{"formula": "La2PoTe", "sg": "P4/mmm", "xc": "LAK", "remark": "doubtful: it includes the strain energy of another functional's geometry", "mixing enthalpy with respect to Fm-3m LaPo and Fm-3m LaTe [meV atom⁻¹]": 8.197}